Simulation summary

## Si-I, migration of the Na interstitial, path: the lowest for long-range travel, charge +1
DFT-r2SCAN results
remark: this method missed its lab check
migration volume (positive if pressure raises the barrier): 3.5 Å^3
∂Em/∂ε_biax in the (001) plane, tensile strain positive: -27 meV/%
lowest (signed) strain coefficient of the migration energy among orientations, under uniaxial tension along [110]: -51 meV/%
highest change in migration barrier per unit tensile strain over all orientations, uniaxial stress along [110]: 26 meV/%

## wurtzite OZn, Zn-vacancy-assisted migration of Zn-site Ca, path: the lowest for long-range travel within one plane, charge -2
DFT-HSE06 results
remark: a rival form or path lies close; not checked against measurements
migration volume (positive if pressure raises the barrier): 2.2 Å^3
∂Em/∂ε_biax in the (001) plane, tensile strain positive: 95 meV/%
lowest (signed) strain coefficient of the migration energy among orientations, under uniaxial tension along [100]: 21 meV/%
highest change in migration barrier per unit tensile strain over all orientations, uniaxial stress along [100]: 36 meV/%

## hexagonal La₂O₃ [P-3m1, trigonal], O-vacancy-assisted migration of O-site F, path: the lowest for long-range travel within one plane, charge +3
DFT-r2SCAN results
remark: the pair may not be bound; a rival form or path lies close; not checked against measurements
migration volume (positive if pressure raises the barrier): 4.3 Å^3
∂Em/∂ε_biax in the (001) plane, tensile strain positive: -52 meV/%
lowest (signed) strain coefficient of the migration energy among orientations, under uniaxial tension along [100]: -24 meV/%
highest change in migration barrier per unit tensile strain over all orientations, uniaxial stress along [100]: -1 meV/%

## wurtzite GaN [P63mc], Ca migration by the vacancy mechanism, path: the lowest for long-range travel within one plane, on Ga's site, paired with a vacancy of Ga, charge -4
DFT-r2SCAN results
remark: the pair may not be bound; a rival form or path lies close; not checked against measurements
migration volume (positive if pressure raises the barrier): -2.7 Å^3
∂Em/∂ε_biax in the (001) plane, tensile strain positive: 38 meV/%
lowest (signed) strain coefficient of the migration energy among orientations, under uniaxial tension along [100]: -70 meV/%
highest change in migration barrier per unit tensile strain over all orientations, uniaxial stress along [100]: 120 meV/%

## CuAu-I ordered In₀.₅Ga₀.₅As, migration of the Li interstitial, an ordered alloy, path: the lowest for long-range travel within one plane, charge +1
DFT-r2SCAN results
remark: a rival form or path lies close; not checked against measurements
migration volume (positive if pressure raises the barrier): 2.2 Å^3
∂Em/∂ε_biax in the (001) plane, tensile strain positive: -11 meV/%
(∂Em/∂ε)_min over orientations, uniaxial stress along [100] in the tetragonal setting, tension positive: -7 meV/%
max. dE_m/dε over orientations (uniaxial stress ∥ [100], tetragonal cell, tensile ε > 0): -3 meV/%

## fcc Rh, migration of the O interstitial, path: the lowest for long-range travel
DFT-r2SCAN results
remark: the same calculation in PBEsol missed its lab check
migration volume (positive if pressure raises the barrier): 0.7 Å^3
biaxial strain sensitivity of the activation energy for migration, (111) plane, tension positive, signed minimum over orientations: -130 meV/%
strain derivative of the migration barrier for biaxial strain in the (111) plane (tensile positive), maximum over orientations: 20 meV/%
dE_m/dε (uniaxial stress ∥ [100], tensile ε > 0): -5 meV/%

## baddeleyite (O₂Zr), migration of the Au interstitial, path: the lowest for long-range travel within one plane, charge +3
DFT-HSE06 results
remark: a rival form or path lies close; not checked against measurements
migration volume (positive if pressure raises the barrier): 17.6 Å^3
∂Em/∂ε_biax in the (001) plane, tensile strain positive: 140 meV/%
dE_m/dε (uniaxial stress ∥ [100], tensile ε > 0): -29 meV/%

## Nb [Im-3m, cubic], Nb-vacancy-assisted migration of Nb-site W, path: the lowest for long-range travel
DFT-PBEsol results
remark: a rival form or path lies close; an unconfirmed saddle; this method missed its lab check
migration volume (positive if pressure raises the barrier): -0.2 Å^3

## β-Ga2O3 [C2/m], Zr migration by the vacancy mechanism, path: the lowest for long-range travel along one line, on Ga's site, paired with a vacancy of Ga, charge -2
DFT-HSE06 results
remark: depends on the cell's size; a rival form or path lies close; not checked against measurements
migration volume (positive if pressure raises the barrier): 1.9 Å^3
∂Em/∂ε_biax in the (001) plane, tensile strain positive: 114 meV/%
dE_m/dε (uniaxial stress ∥ [100], tensile ε > 0): 90 meV/%

## B1 MgO, Mg-vacancy-assisted migration of Mg-site Ni, path: the lowest for long-range travel, charge -2
DFT-r2SCAN results
remark: a rival form or path lies close; not checked against measurements
migration volume (positive if pressure raises the barrier): 5.2 Å^3

## Al [Fm-3m], H migration by the interstitial mechanism, path: the lowest for long-range travel
DFT-PBEsol results
remark: a rival form or path lies close; this method missed its lab check
migration volume (positive if pressure raises the barrier): 0.4 Å^3
biaxial strain sensitivity of the activation energy for migration, (111) plane, tension positive, signed minimum over orientations: -18 meV/%
strain derivative of the migration barrier for biaxial strain in the (111) plane (tensile positive), maximum over orientations: 3 meV/%
dE_m/dε (uniaxial stress ∥ [100], tensile ε > 0): -1 meV/%

## cubic AlAs, migration of the P interstitial, path: the lowest for long-range travel, charge +1
DFT-PBEsol results
remark: a rival form or path lies close; not checked against measurements
migration volume (positive if pressure raises the barrier): 0.3 Å^3
biaxial strain sensitivity of the activation energy for migration, (001) plane, tension positive, signed minimum over orientations: -28 meV/%
strain derivative of the migration barrier for biaxial strain in the (001) plane (tensile positive), maximum over orientations: 12 meV/%
lowest (signed) strain coefficient of the migration energy among orientations, under uniaxial tension along [110]: -61 meV/%
highest change in migration barrier per unit tensile strain over all orientations, uniaxial stress along [110]: 34 meV/%

## diamond-cubic Ge [Fd-3m], As migration by the interstitial mechanism, path: the lowest for long-range travel, charge +1
DFT-r2SCAN results
remark: a rival form or path lies close; this method missed its lab check
migration volume (positive if pressure raises the barrier): -3.0 Å^3
biaxial strain sensitivity of the activation energy for migration, (001) plane, tension positive, signed minimum over orientations: -27 meV/%
strain derivative of the migration barrier for biaxial strain in the (001) plane (tensile positive), maximum over orientations: 79 meV/%
lowest (signed) strain coefficient of the migration energy among orientations, under uniaxial tension along [110]: -63 meV/%
highest change in migration barrier per unit tensile strain over all orientations, uniaxial stress along [110]: 63 meV/%

## face-centered cubic Ir, migration of the B interstitial, path: the lowest for long-range travel
DFT-PBEsol results
remark: this method missed its lab check
migration volume (positive if pressure raises the barrier): 3.0 Å^3
biaxial strain sensitivity of the activation energy for migration, (111) plane, tension positive, signed minimum over orientations: -324 meV/%
strain derivative of the migration barrier for biaxial strain in the (111) plane (tensile positive), maximum over orientations: -37 meV/%
dE_m/dε (uniaxial stress ∥ [100], tensile ε > 0): -32 meV/%

## sinoite (N₂OSi₂), migration of the H interstitial, path: the lowest for long-range travel along one line, charge -1
DFT-HSE06 results
remark: a rival form or path lies close; not checked against measurements
migration volume (positive if pressure raises the barrier): -4.2 Å^3
∂Em/∂ε_biax in the (001) plane, tensile strain positive: 87 meV/%
dE_m/dε (uniaxial stress ∥ [100], tensile ε > 0): 74 meV/%

## wurtzite AlN [P63mc], Be migration by the vacancy mechanism, path: the lowest for long-range travel within one plane, on Al's site, paired with a vacancy of Al, charge -4
DFT-r2SCAN results
remark: the pair may not be bound; a rival form or path lies close; not checked against measurements
migration volume (positive if pressure raises the barrier): 0.0 Å^3
∂Em/∂ε_biax in the (001) plane, tensile strain positive: -12 meV/%
lowest (signed) strain coefficient of the migration energy among orientations, under uniaxial tension along [100]: -68 meV/%
highest change in migration barrier per unit tensile strain over all orientations, uniaxial stress along [100]: 38 meV/%

## GaInO₄Zn [P2/m, monoclinic], migration of the N interstitial, with its cations ordered, path: the lowest for long-range travel along one line, charge +3
DFT-PBEsol results
remark: a rival form or path lies close; not checked against measurements
migration volume (positive if pressure raises the barrier): -3.1 Å^3
∂Em/∂ε_biax in the (001) plane, tensile strain positive: 81 meV/%
dE_m/dε (uniaxial stress ∥ [100], tensile ε > 0): 55 meV/%

## bixbyite In₂O₃, migration of the Br interstitial, path: the lowest for long-range travel, charge +1
DFT-PBEsol results
remark: a rival form or path lies close; not checked against measurements
migration volume (positive if pressure raises the barrier): 0.4 Å^3
biaxial strain sensitivity of the activation energy for migration, (001) plane, tension positive, signed minimum over orientations: -77 meV/%
strain derivative of the migration barrier for biaxial strain in the (001) plane (tensile positive), maximum over orientations: 97 meV/%
lowest (signed) strain coefficient of the migration energy among orientations, under uniaxial tension along [110]: -51 meV/%
highest change in migration barrier per unit tensile strain over all orientations, uniaxial stress along [110]: 61 meV/%

## fcc Cu, Cu-vacancy-assisted migration of Cu-site Mg, path: the lowest for long-range travel
DFT-PBEsol results
remark: this method missed its lab check
migration volume (positive if pressure raises the barrier): 1.5 Å^3
biaxial strain sensitivity of the activation energy for migration, (111) plane, tension positive, signed minimum over orientations: -25 meV/%
strain derivative of the migration barrier for biaxial strain in the (111) plane (tensile positive), maximum over orientations: -15 meV/%
lowest (signed) strain coefficient of the migration energy among orientations, under uniaxial tension along [100]: -66 meV/%
highest change in migration barrier per unit tensile strain over all orientations, uniaxial stress along [100]: 41 meV/%

## 4H-CSi, migration of the Ag interstitial, path: the lowest for long-range travel within one plane, charge +1
DFT-HSE06 results
remark: a rival form or path lies close; not checked against measurements
migration volume (positive if pressure raises the barrier): 1.6 Å^3
∂Em/∂ε_biax in the (001) plane, tensile strain positive: 73 meV/%
lowest (signed) strain coefficient of the migration energy among orientations, under uniaxial tension along [100]: 17 meV/%
highest change in migration barrier per unit tensile strain over all orientations, uniaxial stress along [100]: 51 meV/%

## alpha-quartz GeO2 [P3121], Cl migration by the vacancy mechanism, path: the lowest for long-range travel along one line, on O's site, paired with a vacancy of O, charge +1
DFT-PBEsol results
remark: a rival form or path lies close; not checked against measurements
migration volume (positive if pressure raises the barrier): -0.1 Å^3
∂Em/∂ε_biax in the (001) plane, tensile strain positive: -18 meV/%
lowest (signed) strain coefficient of the migration energy among orientations, under uniaxial tension along [100]: -12 meV/%
highest change in migration barrier per unit tensile strain over all orientations, uniaxial stress along [100]: 6 meV/%

## zinc-blende GaAs [F-43m], P migration by the interstitial mechanism, path: the lowest for long-range travel, charge +1
DFT-r2SCAN results
remark: a rival form or path lies close; this method missed its lab check
migration volume (positive if pressure raises the barrier): -0.5 Å^3
biaxial strain sensitivity of the activation energy for migration, (001) plane, tension positive, signed minimum over orientations: -25 meV/%
strain derivative of the migration barrier for biaxial strain in the (001) plane (tensile positive), maximum over orientations: 37 meV/%
lowest (signed) strain coefficient of the migration energy among orientations, under uniaxial tension along [110]: -50 meV/%
highest change in migration barrier per unit tensile strain over all orientations, uniaxial stress along [110]: 45 meV/%

## α-quartz SiO2 [P3221], P migration by the interstitial mechanism, path: the lowest for long-range travel along one line, charge -1
DFT-PBEsol results
remark: a rival form or path lies close; not checked against measurements
migration volume (positive if pressure raises the barrier): -20.5 Å^3
∂Em/∂ε_biax in the (001) plane, tensile strain positive: 85 meV/%
lowest (signed) strain coefficient of the migration energy among orientations, under uniaxial tension along [100]: 26 meV/%
highest change in migration barrier per unit tensile strain over all orientations, uniaxial stress along [100]: 51 meV/%

## m-HfO₂, Hf-vacancy-assisted migration of Hf-site Nb, path: the lowest for long-range travel along one line, charge -3
DFT-HSE06 results
remark: a rival form or path lies close; not checked against measurements
migration volume (positive if pressure raises the barrier): 5.4 Å^3
∂Em/∂ε_biax in the (001) plane, tensile strain positive: 12 meV/%
dE_m/dε (uniaxial stress ∥ [100], tensile ε > 0): -76 meV/%

## BN [F-43m, cubic], migration of the Co interstitial, path: the lowest for long-range travel, charge 0
DFT-r2SCAN results
remark: a rival form or path lies close; not checked against measurements
migration volume (positive if pressure raises the barrier): -1.0 Å^3
biaxial strain sensitivity of the activation energy for migration, (001) plane, tension positive, signed minimum over orientations: 15 meV/%
strain derivative of the migration barrier for biaxial strain in the (001) plane (tensile positive), maximum over orientations: 80 meV/%
lowest (signed) strain coefficient of the migration energy among orientations, under uniaxial tension along [110]: -105 meV/%
highest change in migration barrier per unit tensile strain over all orientations, uniaxial stress along [110]: 186 meV/%

## bcc Mo, Mo-vacancy-assisted migration of Mo-site Au, path: the lowest for long-range travel
RPBE results
remark: the same calculation in PBEsol missed its lab check
migration volume (positive if pressure raises the barrier): 0.6 Å^3
biaxial strain sensitivity of the activation energy for migration, (110) plane, tension positive, signed minimum over orientations: -57 meV/%
strain derivative of the migration barrier for biaxial strain in the (110) plane (tensile positive), maximum over orientations: 49 meV/%
lowest (signed) strain coefficient of the migration energy among orientations, under uniaxial tension along [100]: -9 meV/%
highest change in migration barrier per unit tensile strain over all orientations, uniaxial stress along [100]: 4 meV/%

## alpha-Ti, migration of the O interstitial, path: the lowest for long-range travel
DFT-r2SCAN results
remark: the same calculation in PBEsol missed its lab check
migration volume (positive if pressure raises the barrier): 5.2 Å^3
∂Em/∂ε_biax in the (001) plane, tensile strain positive: -60 meV/%
lowest (signed) strain coefficient of the migration energy among orientations, under uniaxial tension along [100]: -33 meV/%
highest change in migration barrier per unit tensile strain over all orientations, uniaxial stress along [100]: -11 meV/%

## ordered Hf₀.₅Zr₀.₅O₂ [Pc, monoclinic], migration of the Pd interstitial, an ordered alloy, path: the lowest for long-range travel along one line, charge +2
DFT-PBEsol results
remark: a rival form or path lies close; not checked against measurements
migration volume (positive if pressure raises the barrier): 5.7 Å^3
∂Em/∂ε_biax in the (001) plane, tensile strain positive: -59 meV/%
dE_m/dε (uniaxial stress ∥ [100], tensile ε > 0): -20 meV/%

## diamond (C), migration of the Na interstitial, path: the lowest for long-range travel, charge +1
DFT-HSE06 results
remark: the same calculation in r2SCAN missed its lab check
migration volume (positive if pressure raises the barrier): 0.9 Å^3
∂Em/∂ε_biax in the (001) plane, tensile strain positive: -49 meV/%
lowest (signed) strain coefficient of the migration energy among orientations, under uniaxial tension along [110]: -181 meV/%
highest change in migration barrier per unit tensile strain over all orientations, uniaxial stress along [110]: 132 meV/%

## zinc-blende InP [F-43m], Mg migration by the interstitial mechanism, path: the lowest for long-range travel, charge +2
DFT-HSE06 results
remark: the same calculation in r2SCAN missed its lab check
migration volume (positive if pressure raises the barrier): 1.9 Å^3
∂Em/∂ε_biax in the (001) plane, tensile strain positive: -7 meV/%
lowest (signed) strain coefficient of the migration energy among orientations, under uniaxial tension along [110]: -15 meV/%
highest change in migration barrier per unit tensile strain over all orientations, uniaxial stress along [110]: 7 meV/%

## hcp Ru, Ru-vacancy-assisted migration of Ru-site Al, path: the lowest for long-range travel
RPBE results
remark: a rival form or path lies close; the same calculation in PBEsol missed its lab check
migration volume (positive if pressure raises the barrier): 1.8 Å^3
∂Em/∂ε_biax in the (001) plane, tensile strain positive: -78 meV/%
lowest (signed) strain coefficient of the migration energy among orientations, under uniaxial tension along [100]: -61 meV/%
highest change in migration barrier per unit tensile strain over all orientations, uniaxial stress along [100]: 24 meV/%

## cubic AsB, migration of the F interstitial, path: the lowest for long-range travel, charge -1
DFT-PBEsol results
remark: a rival form or path lies close; not checked against measurements
migration volume (positive if pressure raises the barrier): 2.7 Å^3
biaxial strain sensitivity of the activation energy for migration, (001) plane, tension positive, signed minimum over orientations: -68 meV/%
strain derivative of the migration barrier for biaxial strain in the (001) plane (tensile positive), maximum over orientations: 31 meV/%
lowest (signed) strain coefficient of the migration energy among orientations, under uniaxial tension along [110]: -135 meV/%
highest change in migration barrier per unit tensile strain over all orientations, uniaxial stress along [110]: 68 meV/%